Calculated properties

According to r2SCAN, K₂CuSb (Cmcm) has a formation energy from the elements of -0.41 eV per atom.